Simulation summary

| formula | symmetry | case | theory | remark | result |
|---|---|---|---|---|---|
| monoclinic InTeS | P2_1/c, monoclinic | hole carriers | r2SCAN + SOC | The undoped crystal's own electrons and holes change the coefficient by 10 μV/K or more up to 10¹⁹ per cm³ at 300 K, up to 10²⁰ at 600 K and up to 10²⁰ at 900 K, and the second set's often at heavier doping and lower temperature too. Those values hang on the gap, and on giving electrons and holes the same relaxation time. r2SCAN usually makes a gap too narrow. HSE06 gives these bands a gap of 0.46 eV | Seebeck coefficient at 900 K (doping 1e+18 per cm³) 23 μV/K; Seebeck coefficient at 900 K (doping 1e+19 per cm³) 38 μV/K; Seebeck coefficient at 900 K (doping 1e+20 per cm³) 154 μV/K; Seebeck coefficient at 900 K (doping 1e+21 per cm³) 112 μV/K |
| ThSiO4 | P21/c | electrons | r2SCAN + SOC | The electrons are so heavy that they may hop rather than move in bands, which the calculation assumes | Seebeck coefficient at 900 K (doping 1e+18 per cm³) -861 μV/K; Seebeck coefficient at 900 K (doping 1e+19 per cm³) -662 μV/K; Seebeck coefficient at 900 K (doping 1e+20 per cm³) -464 μV/K; Seebeck coefficient at 900 K (doping 1e+21 per cm³) -264 μV/K |
| monoclinic La2P3N7 | C2/c, monoclinic | hole carriers | r2SCAN + SOC | - | Seebeck coefficient at 900 K (doping 1e+18 per cm³) 803 μV/K; Seebeck coefficient at 900 K (doping 1e+19 per cm³) 604 μV/K; Seebeck coefficient at 900 K (doping 1e+20 per cm³) 406 μV/K; Seebeck coefficient at 900 K (doping 1e+21 per cm³) 207 μV/K |
| Sr4SnS5 | I4 | holes | r2SCAN + SOC | - | Seebeck coefficient at 900 K (doping 1e+18 per cm³) 691 μV/K; Seebeck coefficient at 900 K (doping 1e+19 per cm³) 493 μV/K; Seebeck coefficient at 900 K (doping 1e+20 per cm³) 293 μV/K; Seebeck coefficient at 900 K (doping 1e+21 per cm³) 78 μV/K |
| monoclinic Sn5O6 | P2_1/c, monoclinic | hole carriers | r2SCAN + SOC | - | Seebeck coefficient at 900 K (doping 1e+18 per cm³) 716 μV/K; Seebeck coefficient at 900 K (doping 1e+19 per cm³) 518 μV/K; Seebeck coefficient at 900 K (doping 1e+20 per cm³) 320 μV/K; Seebeck coefficient at 900 K (doping 1e+21 per cm³) 129 μV/K |
| alpha-BeI2 | Ibam | electrons | r2SCAN + SOC | - | Seebeck coefficient at 900 K (doping 1e+18 per cm³) -663 μV/K; Seebeck coefficient at 900 K (doping 1e+19 per cm³) -465 μV/K; Seebeck coefficient at 900 K (doping 1e+20 per cm³) -270 μV/K; Seebeck coefficient at 900 K (doping 1e+21 per cm³) -108 μV/K |
| zinc-blende MgS | - | hole carriers | r2SCAN + SOC | - | Seebeck coefficient at 900 K (doping 1e+18 per cm³) 859 μV/K; Seebeck coefficient at 900 K (doping 1e+19 per cm³) 661 μV/K; Seebeck coefficient at 900 K (doping 1e+20 per cm³) 463 μV/K; Seebeck coefficient at 900 K (doping 1e+21 per cm³) 269 μV/K |
| tetragonal Ba3TiS5 | I4/mcm, tetragonal | n-type carriers | r2SCAN + SOC | - | Seebeck coefficient at 900 K (doping 1e+18 per cm³) -739 μV/K; Seebeck coefficient at 900 K (doping 1e+19 per cm³) -541 μV/K; Seebeck coefficient at 900 K (doping 1e+20 per cm³) -342 μV/K; Seebeck coefficient at 900 K (doping 1e+21 per cm³) -141 μV/K |
| monoclinic AgZnAsS3 | Cc, monoclinic | hole carriers | r2SCAN + SOC | - | Seebeck coefficient at 900 K (doping 1e+18 per cm³) 763 μV/K; Seebeck coefficient at 900 K (doping 1e+19 per cm³) 564 μV/K; Seebeck coefficient at 900 K (doping 1e+20 per cm³) 367 μV/K; Seebeck coefficient at 900 K (doping 1e+21 per cm³) 176 μV/K |
| orthorhombic C4H7ClN2Na2O4S | Imma, orthorhombic | hole carriers | HSE06 + SOC | - | Seebeck coefficient at 900 K (doping 1e+18 per cm³) 729 μV/K; Seebeck coefficient at 900 K (doping 1e+19 per cm³) 531 μV/K; Seebeck coefficient at 900 K (doping 1e+20 per cm³) 332 μV/K; Seebeck coefficient at 900 K (doping 1e+21 per cm³) 129 μV/K |
| orthorhombic Cd2ZnTe2Se | Cmc2_1, orthorhombic | n-type carriers | HSE06 + SOC | - | Seebeck coefficient at 900 K (doping 1e+18 per cm³) -361 μV/K; Seebeck coefficient at 900 K (doping 1e+19 per cm³) -178 μV/K |
| orthorhombic W2NiB2 | Immm, orthorhombic | hole carriers | r2SCAN + SOC | The undoped crystal's own electrons and holes change the coefficient by 10 μV/K or more up to 10²¹ per cm³ at 300 K, up to 10²¹ at 600 K and up to 10²¹ at 900 K, and the second set's often at heavier doping and lower temperature too. Those values hang on the overlap, and on giving electrons and holes the same relaxation time. r2SCAN can close a real gap. HSE06 gives these bands no gap | Seebeck coefficient at 900 K (doping 1e+18 per cm³) 15 μV/K; Seebeck coefficient at 900 K (doping 1e+19 per cm³) 15 μV/K; Seebeck coefficient at 900 K (doping 1e+20 per cm³) 17 μV/K; Seebeck coefficient at 900 K (doping 1e+21 per cm³) 32 μV/K |
| monoclinic Sc2Ti2O7 | C2/m, monoclinic | hole carriers | r2SCAN + SOC | - | Seebeck coefficient at 900 K (doping 1e+18 per cm³) 848 μV/K; Seebeck coefficient at 900 K (doping 1e+19 per cm³) 650 μV/K; Seebeck coefficient at 900 K (doping 1e+20 per cm³) 452 μV/K; Seebeck coefficient at 900 K (doping 1e+21 per cm³) 257 μV/K |
| TlH2PO3 | Pna21 | holes | r2SCAN + SOC | - | Seebeck coefficient at 900 K (doping 1e+18 per cm³) 755 μV/K; Seebeck coefficient at 900 K (doping 1e+19 per cm³) 557 μV/K; Seebeck coefficient at 900 K (doping 1e+20 per cm³) 358 μV/K; Seebeck coefficient at 900 K (doping 1e+21 per cm³) 157 μV/K |
| orthorhombic Sr2TaN3 | Cmc2_1, orthorhombic | n-type carriers | r2SCAN + SOC | - | Seebeck coefficient at 900 K (doping 1e+18 per cm³) -595 μV/K; Seebeck coefficient at 900 K (doping 1e+19 per cm³) -399 μV/K; Seebeck coefficient at 900 K (doping 1e+20 per cm³) -222 μV/K; Seebeck coefficient at 900 K (doping 1e+21 per cm³) -122 μV/K |
| orthorhombic CdSiN2 | Pna2_1, orthorhombic | n-type carriers | r2SCAN + SOC | - | Seebeck coefficient at 900 K (doping 1e+18 per cm³) -497 μV/K; Seebeck coefficient at 900 K (doping 1e+19 per cm³) -302 μV/K; Seebeck coefficient at 900 K (doping 1e+20 per cm³) -129 μV/K |